Mn2ReCdGe2 (Cccm); r²SCAN+rVV10; cell volume per atom: 17.6 Å3/atom
Ba2Ir4CuSb3 (P-4m2); PET-OMat-S (machine-learned potential); cell volume per atom: 22.4 Å3/atom
hexagonal Al3Co (P6_3/mmc); MEAM (force field); cell volume per atom: 14.5 Å3/atom
Ga8Al4AsPSb10 (Cm); PET-OMAD-S (machine-learned potential); cell volume per atom: 27.5 Å3/atom